Computed values

At the RPBE//rev-vdW-DF2 level, SiHF<sub>2</sub>* dissociation to SiF<sub>2</sub>* + H* at the (321) surface of molybdenum (remark: not checked against measurements) shows an energy of reaction with all species adsorbed separately of -0.30 eV.
At the r2SCAN with semicore states level, an O atom (bonded to 1 In and 3 Zn at 1.97 to 2.12 Å) in non-crystalline InGaZnO<sub>4</sub> formed by cooling at 270 kelvin per picosecond (defect-free, quenched sample 7) (remark: such values missed their lab check; a learned potential made the glass) shows a C_Q(¹⁷O) of 1.82 MHz.
According to r2SCAN+rVV10//rev-vdW-DF2, the MoNF<sub>4</sub>(a) + H(a) → MoNF<sub>3</sub>(a) + HF(a) step on a β-Mo<sub>2</sub>N(001) slab with both Mo and N in the terminating layer (remark: this method puts whole depositions too far uphill) has an energy of reaction with all species adsorbed separately of 0.91 eV.
According to r2SCAN+rVV10, interstitial Si in alpha-GeTe (R3m) (remark: the spin is unsure; a lower state may be missing; the guest may have taken a host atom's site) has a no. of unpaired e⁻ (charge +2) of 0.0.
At the DFT (r2SCAN) level, V_O with 2 added F near the a-Al<sub>2</sub>O<sub>3</sub>/a-InGaZn<sub>4</sub>O<sub>7</sub> interface (0.2 Å into the amorphous Al2O3 from interface 1) (remark: one site in one model; a nearby site is lower; a lower state of another sort isn't counted; a lower structure may be missing; not checked against measurements) shows a binding energy against dissociation into 2 free F atoms (positive = bound), at E<sub>F</sub> = E<sub>V</sub> of amorphous InGaZn<sub>4</sub>O<sub>7</sub> of 6.67 eV, an energy required to remove 2 F as free atoms, with E<sub>F</sub> at the mid-gap of amorphous InGaZn<sub>4</sub>O<sub>7</sub> of 7.99 eV and a −ΔE for the capture of 2 free F atoms, E<sub>F</sub> at the CBM of a-InGaZn<sub>4</sub>O<sub>7</sub> of 9.31 eV.
According to r2SCAN with spin–orbit coupling + Boltzmann transport with a constant mean free path, AlAuLa (Pnma, No. 62) (r2SCAN structure, axes b < c < a) (remark: the same calculation in r2SCAN missed its lab check) has an apparent Hall density at T = 295 K based on the magnitude of the average R<sub>H</sub> of 3.51 ×10²² cm⁻³ and a Hall mobility at 295 K divided by the mean free path in nm of 0.848 cm2/V·s.
According to r2SCAN+rVV10, an inhibitor layer of acetic acid (bound by AcOH + OH* → C2H3O2* + H2O) on amorphous Al2O3 with 7.2 OH per nm² (1.11 nm² cell) (remark: this method missed its lab check on layers' densities and losses; one patch of a glass that a learned potential made; the slab has a lower form) has a stepwise reaction energy per added molecule for a coverage increase from 0 to 0.9 molecules/nm² of -0.81 eV, a stepwise reaction energy per added molecule for a coverage increase from 0.9 to 1.8 molecules/nm² of -0.70 eV, a stepwise reaction energy per added molecule for a coverage increase from 1.8 to 2.7 molecules/nm² of -0.77 eV, a stepwise reaction energy per added molecule for a coverage increase from 2.7 to 3.6 molecules/nm² of -0.25 eV and a stepwise reaction energy per added molecule for a coverage increase from 3.6 to 4.5 molecules/nm² of 0.39 eV.
At the optB88-vdW//rev-vdW-DF2 level, the reaction SiH4* → SiH3* + H* on Si-terminated CoSi2(111) precovered with 3.6 CO per nm² (1.12 nm² cell) (remark: the same calculation in rev-vdW-DF2 missed its lab check on clean surfaces' barriers) shows an activation energy (E<sub>a</sub>) relative to the adsorbed reactant state of 0.77 eV, a reverse activation energy relative to the separately adsorbed products of 1.13 eV and an energy of the activated complex relative to the reactant in the gas phase of 0.42 eV.